## alpha-quartz SiO2, technetium atom occupying a silicon lattice site (Tc_Si), q = +2, S = 1/2, approximately C2 symmetry
DD-PBE0 on HSE06 geometries results
total net spin on oxygen atoms: 0.30 electrons
total net spin on silicon atoms: 0.01 electrons
total net spin on technetium atoms: 0.69 electrons

## anatase TiO2 (space group #141), titanium-site vacancy (V_Ti), net charge -1, electron spin 1/2, roughly Cs local symmetry
r2SCAN on HSE06 geometries results
remark: this charge is never the stable one; the state is in doubt
total net spin on oxygen atoms: 1.02 electrons
total net spin on titanium atoms: -0.02 electrons

## baddeleyite (ZrO2), oxygen interstitial (O_i), q = -1, S = 1/2, approximately C1 symmetry
DD-PBE0 on HSE06 geometries results
remark: this charge is never the stable one
total net spin on oxygen atoms: 1.04 electrons
total net spin on zirconium atoms: -0.04 electrons

## cubic Y2O3 (space group Ia-3), interstitial O, charge -1, spin 1/2, about C1 symmetry
DD-PBE0 on HSE06 geometries results
remark: this charge is never the stable one
total net spin on oxygen atoms: 1.01 electrons
total net spin on yttrium atoms: -0.01 electrons